Calculations on Be3CdMg3S7 in R3m with BEEF-vdW (remark: doubtful: it includes the strain energy of another functional's geometry) yield an enthalpy of formation of -1.11 eV/atom.
Calculations on Cu2ZnCdGa2S6 in P1 (-2.4% biaxial strain in the (001) plane) with hybrid DFT (HSE06) yield a theoretical lowest direct bandgap of 1.675 eV, a reciprocal of the direction-averaged inverse hole effective mass of 0.522 m₀, an energy relative to the unstrained structure of 10.99 meV/atom and an average in-plane normal stress (+ tensile, − compressive) of -3.727 GPa.
Calculations on CsZnCoH6 in P312 with DFT (LDA) yield a θ_D^el of 296.3 K.
Calculations on TlGeSbBr6 in P312 with PET-OMAD-S (machine-learned potential) yield an enthalpy of formation of -0.76 eV/atom.